We ran DFT-HSE06 on an O vacancy near the interface of amorphous SiO2 on β-Ga2O3(-201) (6.1 Å into the β-Ga2O3 from interface 2, at a site bonded to 4 Ga) (remark: one site in one model; not converged with the cell's size; an unsure charge correction; this method missed its lab check) and found that its effective correlation energy U_eff at charge state +1 is -0.92 eV. We ran DFT-r2SCAN on N substituting for O near the a-HfO2/a-InGaZn4O7 interface (0.8 Å deep in the a-InGaZn4O7 layer measured from interface 2, bonded to 1 Hf, 1 In and 2 Zn) (remark: one site in one model; includes a wider rearrangement of the stack; the same calculation in HSE06 missed its lab check) and found that its effective correlation energy U_eff at charge state 0 is -0.42 eV. We ran TASK on V_Ga near the interface of SiO2 on the polar faces of Al0.25Ga0.75N (site 5.8 Å inside Al0.25Ga0.75N from interface 1, where the metal face (0001) of Al0.25Ga0.75N meets SiO2, with 4 N nearest neighbours) (remark: one site in one model; not converged with the cell's size; an unsure charge correction; a broken-symmetry spin state; the same calculation in HSE06 missed its lab check) and found that its effective correlation energy U_eff at charge state -1 is 0.72 eV. We ran DFT-r2SCAN on carbon interstitial close to the amorphous Al2O3/amorphous InGaZn4O7 interface (5.7 Å into the amorphous InGaZn4O7 from interface 2, bonded to 3 O at charge +4, bonded to 1 In + 2 O at charge +2) (remark: one site in one model; includes a wider rearrangement of the stack; not converged with the cell's size; an unsure charge correction; its depth differs with its charge; the same calculation in HSE06 missed its lab check) and found that its effective correlation energy U_eff at charge state +3 is -3.13 eV. When interstitial H in the near-interface region of a pseudomorphic In0.5Ga0.5As/InP(001) heterostructure (d = 3.1 Å from interface 1 into In0.5Ga0.5As, 1 As bond(s) for q = +1, 1 Ga bond(s) for q = -1) is calculated with HISS (remark: one site in one model; its depth differs with its charge; the same calculation in HSE06 missed its lab check), the effective correlation energy U_eff at charge state 0 is -0.62 eV. We ran DFT-HSE06 on indium on the phosphorus site near the Al2O3/indium-terminated InP(001) interface (7.8 Å into the InP from interface 2, the lower cation-terminated (001) face of InP against Al2O3, at a site bonded to 4 In) (remark: one site in one model; this method missed its lab check) and found that its effective correlation energy U_eff at charge state +1 is 0.23 eV, its effective correlation energy U_eff at charge state 0 is 0.35 eV and its effective correlation energy U_eff at charge state -1 is 0.42 eV. When interstitial hydrogen near the interfaces of Si3N4 with the two polar faces of GaN (2.7 Å from interface 1 into the amorphous Si3N4 layer, Ga-polar GaN(0001) in contact with a-Si3N4, +2 charge state bonded to 1 N, -1 charge state bonded to 1 Si) is calculated with HISS (remark: one site in one model; the defect moves or rebonds away from this site; the H stays a proton, with its electrons on the stack's own atoms; its depth differs with its charge; the same calculation in HSE06 missed its lab check), the effective correlation energy U_eff at charge state 0 is -0.45 eV. We ran HISS on substitutional C on the Si site near the SiO2/4H-SiC(11-20) interface (2.1 Å from interface 2 in a-SiO2, coordinated by 4 O) (remark: one site in one model; includes a wider rearrangement of the stack; its rebonding leaves an atom further out short of a bond; involves a charge that breaks a bond of the interface's own; not converged with the cell's size; its depth differs with its charge; the same calculation in HSE06 missed its lab check) and found that its effective correlation energy U_eff at charge state -1 is 0.62 eV. We ran TASK on interstitial O near the interface of SiO2 on Si(111) (5.6 Å into the amorphous SiO2 from interface 2, bonded to 2 Si at charge 0, bonded to 2 Si at charge -2) (remark: one site in one model; the defect moves or rebonds away from this site; its depth differs with its charge; the same calculation in HSE06 missed its lab check) and found that its effective correlation energy U_eff at charge state -1 is 0.07 eV. We ran DFT-HSE06 on Si on Al's site near the interface of amorphous Al2O3 on amorphous SiO2 (0.1 Å into the amorphous Al2O3 from interface 2, at a site bonded to 4 O) (remark: one site in one model; includes a wider rearrangement of the stack; not converged with the cell's size; this method missed its lab check) and found that its effective correlation energy U_eff at charge state 0 is -2.25 eV. When an As vacancy near the interface of Al2O3 on an As-terminated In0.5Ga0.5As(001) surface (1.1 Å into the In0.5Ga0.5As from interface 1, the upper As-terminated (001) face of In0.5Ga0.5As against Al2O3, at a site bonded to 1 Al + 1 Ga + 1 In) is calculated with TASK (remark: one site in one model; not converged with the cell's size; a charge may be bound only by the small cell; the same calculation in HSE06 missed its lab check), the effective correlation energy U_eff at charge state +1 is 1.51 eV and the effective correlation energy U_eff at charge state 0 is 0.20 eV. We ran DFT-r2SCAN on Ga substituting for Hf near the a-HfO2/a-InGaZnO4 interface (1.7 Å from interface 2 in a-HfO2, coordinated by 6 O) (remark: one site in one model; involves a charge at which the stack's own anions bond to each other; the same calculation in HSE06 missed its lab check) and found that its effective correlation energy U_eff at charge state 0 is -0.20 eV. We ran TASK on interstitial hydrogen close to the interface of o-Hf0.5Zr0.5O2(100) with amorphous Al2O3 (interface 2, 0.2 Å deep in orthorhombic Hf0.5Zr0.5O2, binds 1 O when in charge state +1 and 1 Al when in charge state -1) (remark: one site in one model; the H stays a proton, with its electrons on the stack's own atoms; its depth differs with its charge; the same calculation in HSE06 missed its lab check) and found that its effective correlation energy U_eff at charge state 0 is -3.23 eV.